{"compound": "amorphous InGaZnO4 of low density (5.24 g/cm³)", "system": "O atom (bonded to 1 In, 1 Ga and 1 Zn at 1.88 to 2.01 Å), defect-free, quenched sample 3", "method": "r2SCAN", "remark": "such values missed their lab check; a learned potential made the glass", "¹⁷O QCC (C_Q) [MHz]": 5.81, "η (EFG)": 0.83}